{"formula": "alpha-AlF3", "sg": "R-3c", "case": "interstitial Na", "xc": "HSE", "nearest-neighbor Na-F distance (charge state +1) [angstrom]": 2.13}